At the r2SCAN molecular dynamics level, one impact of a neutral 50 eV Ar atom on clean (110)-oriented molybdenum surface (normal incidence, aimed 0.1 Å from the center of the widest gap in the top layer, impact parameters 1.56 and 1.72 Å to two top-layer Mo atoms, slab temperature 0 K, depth measured from the topmost host atom (negative above it)) (remark: one trajectory, not a mean) shows a kinetic energy of the projectile (at 0.8 fs) of 50.03 eV, a kinetic energy of the projectile (at 5 fs) of 49.98 eV, a kinetic energy of the projectile (at 9.2 fs) of 49.60 eV, a kinetic energy of the projectile (at 13.4 fs) of 48.40 eV, a kinetic energy of the projectile (at 17.7 fs) of 44.45 eV and a kinetic energy of the projectile (at 22.4 fs) of 33.79 eV.